Compound & Case & Functional & Remark & Arrhenius E$_a$ for molecular desorption at 400 °C [eV] & Base-10 logarithm of the rate constant for desorption of the intact molecule in s⁻¹ at 250 °C & Base-10 logarithm of the rate constant for desorption of the intact molecule in s⁻¹ at 400 °C & Base-10 logarithm of the rate constant for desorption of the intact molecule in s⁻¹ at 550 °C \\
\hline
methyl-functionalized amorphous SiO$_2$ (model of SiOCH) with 2.8 Si-CH$_3$/nm² and 1.4 OH/nm² & MoCl5 adsorbed on a full inhibitor layer of butylphosphonic acid (bound by BuPO3H2 + OH* → PC4H10O3* + H2O; 0.7 per nm²), lateral cell area: 1.45 nm² & transition-state theory on HSE06-D3(BJ)//r²SCAN+rVV10 & not checked against measurements; one patch of a glass that a learned potential made; the slab may have a lower form; with estimated vibrations & 1.49 & 3.4 & 6.6 & 8.6 \\